Simulation summary

HSE06 hybrid DFT run on cobalt diselenide (#12), (100)-oriented surface, 8.8 Å slab finished: work function = 5.4 eV
r2SCAN+SOC run on Y2LaMg2 (#63), (001)-oriented surface, 11.0 Å slab finished: work function = 3.4 eV
EV93 run on Zn5La4Ca (#123), (101)-oriented surface, 10.8 Å slab finished: work function = 2.7 eV
optB88-vdW run on Mg6Ir2Rh, (0001) film, about 8 Å thick (on the ordered crystal's own axes), with In for the outermost Mg finished: work function = 3.9 eV
DFT (PBEsol) run on Nb3ZrC3 (#160), (11-20)-oriented surface, 6.3 Å slab finished: work function = 3.5 eV
DFT (PBEsol) run on Zr3Ta2C5 (C2/m), (100) surface, 18.7 Å film finished: work function = 4.6 eV
r2SCAN+SOC run on Ti5Ru4Rh (P4/mmm), (101) surface, 12.0 Å film finished: work function = 3.7 eV
HSE06 hybrid DFT run on Au4AgSn, (010) film, about 13 Å thick (on the ordered crystal's own axes), with In for the outermost Au finished: work function = 3.8 eV
r2SCAN meta-GGA run on AlFe3Ge (#166), (10-11)-oriented surface, 4.2 Å slab (remark: doubtful) finished: work function = 4.5 eV
r2SCAN meta-GGA run on ZrHfS2Se2, Bi_Zr in a sheet, 25% Bi doping finished: work function = 6.5 eV
HSE06 hybrid DFT run on SnGaHf4N2 (#187), (11-20)-oriented surface, 4.8 Å slab finished: work function = 3.4 eV
WC run on MoPd12 (Im-3), (001) surface, 11.0 Å film finished: work function = 5.0 eV
r2SCAN+D3(BJ)-ATM run on Cu2YLaSi2 (#164), (11-20)-oriented surface, 8.3 Å slab (remark: doubtful: the cells may differ in a second way, such as a distortion that only some of them made, so their differences needn't come from the stated change) finished: work function = 3.5 eV
mBEEF run on Ni3Sr2 (#64), (110)-oriented surface, 4.5 Å slab finished: work function = 2.0 eV
DFT-LDA run on ScYSe2 (#164), (10-10)-oriented surface, 9.9 Å slab finished: work function = 3.8 eV
DFT-LDA run on Ta4C2N (#166), (11-20)-oriented surface, 6.2 Å slab finished: work function = 3.7 eV
HISS run on Hf3C2 (R-3m), (11-20) surface, 8.2 Å film finished: work function = 3.2 eV
DFT-LDA run on Ti3V2N4 (C2/m), (001) surface, 18.6 Å film finished: work function = 4.0 eV
DFT (PBEsol) run on Al4Fe3Mn2, slab cut parallel to the (10-10) plane, slab thickness of about 14 Å, indexed in the ordered cell, Al atoms nearest the surface replaced with Si finished: work function = 4.4 eV
vdW-DF run on WNb2S5Se (#8), 2D form, layer count 2 (remark: doubtful) finished: work function = 6.0 eV
HISS+SOC run on BaNi2Si, (100) film, about 10 Å thick, with Ca for the outermost Ba finished: work function = 3.6 eV
MGGAC run on Ti3V, (110) film, about 11 Å thick, with Ta for the outermost Ti finished: work function = 3.7 eV
HSE06 hybrid DFT run on MnGeTe3 (#148), 2D form, 1-layer slab finished: work function = 5.3 eV
DFT-LDA run on W3Nb2Ta (#123), (110)-oriented surface, 6.8 Å slab finished: work function = 4.6 eV
DFT (PBEsol) run on InZn2Y8 (#12), (110)-oriented surface, 9.6 Å slab finished: work function = 3.0 eV
HSE06 hybrid DFT run on Fe3Al, (10-10) film, about 9 Å thick ({10-10} on the underlying hexagonal axes), with Ru for the outermost Fe (remark: doubtful) finished: work function = 4.5 eV
HSE06 hybrid DFT run on Ta3Mo (P21/m), (100) surface, 10.6 Å film finished: work function = 3.8 eV
vdW-DF3-opt1 run on BiPd2Ca2 (#15), (100)-oriented surface, 19.4 Å slab finished: work function = 3.1 eV
DFT (PBEsol) run on ZrNb2Mo2 (Cmcm), (001) surface, 4.7 Å film finished: work function = 4.4 eV
DFT (PBEsol) run on NiPtTa4, slab cut parallel to the (101) plane, thickness ≈ 8 Å finished: work function = 4.4 eV
GAM run on SnIn2Au2Pd3 (#160), (11-20)-oriented surface, 8.8 Å slab finished: work function = 4.2 eV
MS-B86bl run on LaIr2Al2 (P4/nmm), (100) surface, 8.5 Å film finished: work function = 3.9 eV